{"compound": "Sn4Hg2SeS2Te3", "space_group": "Pm", "method": "mBJ", "theoretical band gap [eV]": 0.7}
{"compound": "BaMoO4", "space_group": "P21/m", "system": "(001) surface, 7.5 Å film", "method": "HSE06", "theoretical band gap [eV]": 5.9, "observed": "bulk BaMoO4 (scheelite, I41/a): optical gap 4.3 eV (powder, solid-state synthesis at 900 C, crystallite size 154 nm, UV-Vis absorption)"}
{"compound": "RhCu5", "system": "film with its surfaces parallel to the (010) planes, about 7 Å thick, with platinum in place of the outermost copper", "method": "vdW-DF3-opt1", "theoretical band gap [eV]": 0.0}
{"compound": "SrSnS3", "space_group": "R-3", "method": "HSEsol", "theoretical band gap [eV]": 2.4}